Calculations on SrLu2MnF10 (space group #139) with PBE+U yield a largest single-site spin moment (m_max) of 4.690 μB. Calculations on Cs2Bi2Cr2O7 (space group #12) with r²SCAN yield a largest single-site spin moment (m_max) of 2.660 μB. With r2SCAN+rVV10, we obtain for FeSe (iron selenide) (space group #67) (uniaxially strained by +3% along [010]) a largest single-site spin moment (m_max) of 2.764 μB. With r²SCAN, we obtain for GdLaPd4 (space group #216) (+2% (001) biaxial strain) a largest single-site spin moment (m_max) of 6.836 μB. With LDA, we obtain for EuTiO3 (space group I4/mcm) (+2.4% biaxial strain in the (001) plane, other dimensions held) a largest single-site spin moment (m_max) of 6.489 μB, a strain energy E_s of 17.31 meV/atom and an avg. in-plane stress (+ = tension) of 9.701 GPa. With PBE, we obtain for Ti6Ni16Si7 (space group Fm-3m) a largest single-site spin moment (m_max) of 0.000 μB. In the lab, unstrained KCrS2 (R-3m) shows an ordered moment of 3.04 μB (for Cr, powder neutron diffraction). With r²SCAN, we obtain for O3-potassium chromium disulfide ((0001)-plane biaxial strain: -3.6%, cell clamped out of plane) a largest single-site spin moment (m_max) of 3.031 μB, a strain energy E_s of 28.56 meV/atom and an avg. in-plane stress (+ = tension) of -6.613 GPa. With r²SCAN, we obtain for K2Fe3Ge5O14 (space group P-1) a largest single-site spin moment (m_max) of 3.690 μB.